Computed values

formula	symmetry	method	remark	calculated absorption threshold measured from the band-gap energy [eV]	photon energy at which the direct absorption coefficient reaches 10 μm⁻¹ [eV]	direct absorption coefficient at 589 nm [per μm]	η_max of an ideal 0.5 μm thick solar cell (direct transitions only) [%]
CoPdF6	R-3, rhombohedral	r2SCAN+U shifted to the HSE06 gap	-	0.13	2.33	0.00	15.3
KBaCrO4	Pnma, orthorhombic	r2SCAN+U shifted to the HSE06 gap	-	0.21	4.07	0.00	9.8
Al2V2O7	C2/c	r2SCAN+U shifted to the HSE06 gap	-	0.05	2.65	0.00	10.5
RbNb2PS10	Pc	r2SCAN shifted to the HSE06 gap	-	0.01	3.27	0.00	10.7
RuBi4Cl2	I4/m, tetragonal	r2SCAN+rVV10 shifted to the HSE06 gap	-	0.31	1.80	20	24.9
Y2HgI6	P-31m, trigonal	r2SCAN+rVV10 shifted to the HSE06 gap	-	0.43	3.07	0.00	4.2
LiSm2IrO6	P21/c	r2SCAN shifted to the HSE06 gap	4f levels left out	0.08	1.66	17	27.1
Cs2SbCl4F2	P-1, triclinic	r2SCAN+rVV10 shifted to the HSE06 gap	-	0.05	1.15	0.00	7.5
RbGd2CuS4	Cmcm, orthorhombic	r2SCAN shifted to the HSE06 gap	-	0.93	3.31	0.057	11.1
CrPSeS3	C2/m, monoclinic	r2SCAN+rVV10 shifted to the HSE06 gap	-	0.46	2.68	0.00	10.6
Tl2TaCl6	C2/m, monoclinic	r2SCAN+rVV10 shifted to the HSE06 gap	-	0.17	2.58	1.0	14.8
PaNBr	R-3m, rhombohedral	r2SCAN+rVV10 shifted to the HSE06 gap	-	0.09	0.91	18	24.2